Computed values

Compound	Space group	Functional	Remark	Net moment [μB per atom]
hexagonal PuPt5	#191	r2SCAN	-	0.00
NiPd3S4	P42/m	r2SCAN	-	0.00
tetragonal ordered Cd0.25Zn0.75Se	#121	r2SCAN	-	0.00
In2AlN3	I-4m2	r²SCAN+rVV10	-	0.00
tetragonal Ag8Cd15Al8TaO32	#82	r2SCAN	-	0.00
tetragonal AgMg2InTe4	#121	PBEsol	-	0.00
orthorhombic BaCu2SnS4	#40	r²SCAN+rVV10	-	0.00
rhombohedral MnV15Si8O56	#146	r2SCAN	the magnetic order is undecided	0.03
orthorhombic CoNiB	#69	r²SCAN+rVV10	-	0.00
tetragonal PrSi2	#141	r2SCAN	4f moments left out	0.00
delafossite LaCuO2	-	r2SCAN	-	0.00
Sc2RuSi2	C2/m	r2SCAN	-	0.00
monoclinic Li3Ta12O31	#6	r2SCAN	-	0.00
trigonal Sr3Fe3NbSi2O14	#150	HSE06	the magnetic order is undecided	0.22
orthorhombic Li2BaIn	#59	r2SCAN	the magnetic order is undecided	0.14
orthorhombic Sr2ZrO4	#55	r2SCAN	-	0.00
monoclinic SrFeSbO5	#15	r2SCAN	-	0.00
TlDySe2	R-3m	r²SCANh	4f moments left out	0.00
orthorhombic Hf3CuGa3	#63	r2SCAN	-	0.00
tetragonal RuGa3	#136	r²SCAN+rVV10	-	0.00
MgCuZn	Imma	r2SCAN	-	0.00
hexagonal La2Pd7Al12	#174	r2SCAN	-	0.00
Sc2H3As3O9	Pnma	r2SCAN	-	0.00
triclinic Ti7Nb8FeC16	#2	r2SCAN	-	0.00